First-principles data

When the Li-Au pair (Li_i–Au_Si) in c-silicon (charge 0, C3v symmetry) is calculated with PBEsol at r2SCAN's lattice (remark: the ground state's spin is unsure), the mean Li–Si distance over 3 neighbors of the defect Li atom in a 64-site cell with one k-point is 2.459 Å.